Simulation summary

* AlN(0001), with three F for every four top Al atoms, surface Al atom (bonded to 3 N, and to C of the adsorbate; 1.7 Å below the adsorbate-free surface's top heavy atom) beside intact adsorbed AlMe2Cl, coverage 1.00 per nm²: r²SCAN ΔSCF on r²SCAN+rVV10 geometries (remark: its lab check passed, but had no case like this; the slab has an unscreened polarization field; at best metastable, as a reacted form is lower; a bond of the surface opens) final-state (screening) contribution to the Al 2p3/2 binding energy shift from the substrate line 0.07 eV
* (101)-oriented alpha-cristobalite SiO₂ with 4.9 Q3 Si-OH surface sites per nm², band of the Si-O stretch of OH bonded to Hf and Si (one mode per cell) at the reacting site before the step O-HfI3* + NH3 → O-HfI2(NH2)* + HI (earlier: HfI4 binds at O-H and loses I as HI), 1.6 nm² per periodic cell: DFT (PBEsol) mean bond distance of the stretching bonds 1.689 angstrom
* gas-phase dissociative ionization e⁻ + Cu(MeCp)2 → Cu(MeCp)⁺ + MeCp + 2 e⁻: B2GP-PLYP-D3(BJ)//ωB97X-D3(BJ) (remark: not checked against measurements) thermochemical threshold at 0 K 8.99 eV
* Ga-for-N substitution at one site 2.4 Å below the N-terminated epsilon-TaN(101̄1) surface: r²SCAN+rVV10 on rescaled rev-vdW-DF2 geometries (remark: the same calculation in rev-vdW-DF2 missed its lab check on pure metals) E_sub(Ga_N) with μ_Ga = E(GaH₃, g) − 3/2 E(H₂) and μ_N = E(NH₃, g) − 3/2 E(H₂) 4.96 eV, impurity segregation energy, E(this site) − E(same site type 4.8 Å deep) -0.86 eV
* lone Ti adatom at a square-microfaceted A step on Co(0001): r²SCAN+rVV10 adatom energy at the step bottom relative to the terrace -0.472 eV
* La₂O₃ in non-crystalline form, reaction La-O + H2 → La-H + H-O of one molecule with one La-O bond, one scissile bond of 2.44 Å picked for a low-energy TS, attacked La centre bearing 6 O, departing O bearing 4 La at 90°, 119° and 137° to the scissile bond: rev-vdW-DF2 on r²SCAN+rVV10 geometries (remark: the same calculation in r2SCAN+rVV10 missed its lab check on reaction energies; a learned potential made the glass; other bonds change too; the search is unsure in glasses with a metal; the attacked bond doesn't fully break) reaction energy relative to the gas-phase molecule and the pristine glass (negative = exothermic) -0.07 eV
* reaction Ru(C2H5)Cp(CO)2* + O* → Ru(C2H5)(CO)2* + cyclo[CH(O)CHCHCHCH]* on Ru(10-11): optB88-vdW//rev-vdW-DF2 (remark: this method puts whole depositions too far uphill) reaction energy with each species adsorbed separately -0.27 eV
* amorphous InGaZnO_x (In/Ga/Zn molar ratio 2/1/3), Ga atom (bonded to 4 O at 1.84 to 1.91 Å), melt-quench model no. 7, without defects: r2SCAN meta-GGA (remark: such values missed their lab check; a learned potential made the glass) ⁷¹Ga quadrupole coupling constant (C_Q) 14.1 MHz, asymmetry η_Q of the quadrupole coupling tensor 0.39
* interfacial diffusion of Ga along the Ti-terminated Rh(111)–TiN(111) coincidence boundary, coincidence-site match of 16:13 surface cells, θ = 13.9°, TiN strain -0.4%, -0.4%: DFT (PBEsol) (remark: the same calculation in r2SCAN missed its lab check; an idealized interface; metastable, as the host can rebuild around the defect) relative energy of the substitutional Ga–vacancy pair on Rh sites, referenced to the most stable Ga state there 1.43 eV
* monoclinic ZrO₂, point defect Au_Zr, charge +2, spin 1/2, about C1 symmetry, nucleus: O with 1 Au at 2.01 Å and 2 Zr at 2.18 to 2.26 Å, 2.64 Å from the atom with the most spin: r²SCAN on HSE06 geometries ¹⁷O quadrupolar coupling constant C_Q -10.5 MHz, integrated spin magnetization in the atom's Voronoi volume 0.051 electrons
* Si, point defect Nᵢ: DD-RSH-CAM (remark: a lower state may be missing; unreliable, as a larger cell changes the relaxation energy greatly; this method missed its lab check on levels) lattice relaxation energy for electron capture by the +1 charge state 0.29 eV
* Ni₂Si in #62, bound Ar–vacancy pair, with the vacancy on the Si site,, Ar coordinated by 10 Ni and 2 Si, vacancy formation energy included, Ar referenced to Ar gas and removed Si to elemental Si: r²SCAN+rVV10 on rescaled r²SCAN geometries (remark: not checked against measurements) E_sol (no ZPE) 8.24 eV, ZPE-corrected solution energy (ZPE from r2SCAN) 8.28 eV
* the gas-phase ligand exchange CrO2Cl2 + SiH2Cl2 → CrH(O)2Cl + SiHCl3: r²SCAN-D4//ωB97X-D3(BJ) (remark: not checked against measurements) enthalpy of the singlet transition state relative to the separated reactants at 298 K 95.5 kJ/mol
* COOH_ad → CO_ad + OH_ad on ZrSi₂(021) (Si-term., c < a < b): rev-vdW-DF2 (remark: this method missed its lab check; the barrier may be too low, as DFT didn't follow the whole path) transition-state energy relative to the adsorbed reactant 0.75 eV
* amorphous Al₂O₃/amorphous InGaZnO₄ heterostructure, Al atom (bonded to 4 O at 1.69 to 1.82 Å; 2.8 Å from the defect's centre; 4.0 Å into the amorphous Al2O3 from the interface) at an O vacancy with added N (charge +4; spin moment 1 μB; 1.5 Å into the amorphous Al2O3 from the interface) in a stack: PBEsol ΔSCF on HSE06 geometries (remark: atoms' shifts narrowly missed their lab check; one small model of the interface; includes a wider rearrangement of the stack; an unsure alignment; atoms move off their sites; the frozen core made Al's shifts 12% off in test molecules) initial-state contribution to the Al 2p core-level shift relative to the mean line position inside defect-free amorphous Al₂O₃ 0.55 eV, screening contribution to the Al 2p binding-energy shift with respect to the average inside the a-Al₂O₃ without the defect 0.01 eV
* HfSiO₄ in #141, nearest-neighbor Si_Hf–V_O pair, charge -1, spin 1/2, about C1 symmetry, nucleus: Hf with 7 O at 2.06 to 2.32 Å, 3.92 Å from the atom with the most spin: r²SCAN on HSE06 geometries (remark: the isotropic part lacks core polarization) isotropic hyperfine coupling constant of ¹⁷⁷Hf 2.54 MHz, dipolar ¹⁷⁷Hf hyperfine coupling constant T (A∥ = a_iso + 2T) 0.72 MHz
* aqueous cleavage of the Ge-Ge bond of Ge(OGeH3)3-GeH3 (a cluster model of germanium under its native oxide) by F⁻, 3 additional explicit H₂O, etchant at 1 mol L⁻¹, associative reaction path: PBE0-D3(BJ)/SMD//B3LYP-D4 (remark: this method missed its lab check; the vibrations don't confirm a saddle) G(TS3, Ge-O forming) − G(separated reactants) at 25 °C 138.5 kJ/mol
* SrF2(111), reaction Sr(NMe2)* + F* + Ga(NMe2)3(g) → Sr(NMe2)2* + GaF(NMe2)2(g) at a top Sr atom (originally bonded to 7 F), 1.29 nm² cell: HSE06-D3(BJ)//r²SCAN+rVV10 (remark: not checked against measurements) reaction energy for uptake of the ligand 1.39 eV
* reaction dmbd* → CH3C(CH)C(CH2)CH3* + H* on Al/Ru-terminated RuAl(110), dmbd: 2,3-dimethylbutadiene: harmonic transition-state theory on rev-vdW-DF2 (remark: this method missed its lab check on barriers) log10 k_f(200 °C) in s⁻¹ 9.9, log10 k_f(300 °C) in s⁻¹ 10.5, log10 k_f(400 °C) in s⁻¹ 10.9, log10 of the site-normalized backward rate constant in s⁻¹ at unit coverages, 300 °C 8.5, log₁₀ of the surface reaction probability per collision from the gas phase at 300 °C 0.0
* a-InGaO (In:Ga = 3:1), O atom (bonded to 2 In and 1 Ga; 3.45 Å from the defect) at interstitial H (charge -1; as a hydroxyl; nearest metals Ga at 2.4 Å, In at 2.4 Å, In at 2.5 Å, In at 2.7 Å and In at 3.5 Å): r2SCAN meta-GGA (remark: such values missed their lab check; a learned potential made the glass; metals trap two of the electrons, and in HSE06 such forms are almost never as stable as charge +1; includes a lasting rearrangement of the glass) C_Q (e²qQ/h) of ¹⁷O 5.29 MHz, asymmetry η_Q of the quadrupole coupling tensor 0.19
* Mg atom inserted into amorphous Ir₄₅Ta₅₅, inserted into the largest voids, then relaxed, average over sites: PBEsol on r²SCAN geometries (remark: not checked against measurements; a learned potential made the glass) dissolution energy relative to bulk Mg 0.88 eV, solution energy at the easiest hop's saddle against bulk Mg 2.44 eV
* SiO₂ on InGaZnO₄ (both amorphous, model 2), added N atom (bonded to 2 Si at 1.67 to 1.69 Å and 1 In at 2.13 Å; 1.7 Å into the amorphous SiO2 from the interface) at an O vacancy with added N (charge -1; 1.7 Å into the amorphous SiO2 from the interface) in a stack: HSE06 hybrid DFT (remark: one small model of the interface) IAO partial charge on N in the ground state -1.16 e
* polar orthorhombic HfO₂ in #29, nearest-neighbor Si_Hf–V_O pair, charge -3, spin 1/2, on the O site with 3 Hf at a mean 2.10 Å, about C1 symmetry, nucleus: O with 3 Hf at 2.04 to 2.10 Å, 2.89 Å from the atom with the most spin: DD-PBE0 on HSE06 geometries (remark: the electron may be partly the host's own) ¹⁷O isotropic hyperfine coupling constant -6.96 MHz, ¹⁷O dipolar hyperfine coupling T (A∥ = a_iso + 2T) -3.84 MHz, ¹⁷O quadrupolar coupling constant C_Q 1.90 MHz, integrated spin magnetization in the atom's Voronoi volume 0.037 electrons
* amorphous In-Ga-Zn oxide (In:Ga:Zn = 1:3:6), O atom (bonded to 1 Ga and 3 Zn; 2.96 Å from the defect) at interstitial H (charge -1; as H on metal; nearest metals Zn at 1.6 Å, Zn at 1.7 Å, Zn at 2.8 Å, Zn at 2.8 Å and Ga at 2.9 Å): r2SCAN meta-GGA (remark: not checked against measurements; a learned potential made the glass; usually not the lowest form at this charge; includes a lasting rearrangement of the glass; without the cell's charged background, about 0.2 eV higher per unit of positive charge; with the core hole its sign may differ) initial-state O 1s core-level shift (CLS) from the mean O binding energy in the defect-free film 0.46 eV, initial-state O 1s core-level binding energy shift relative to the same atom in the defect-free structure -0.28 eV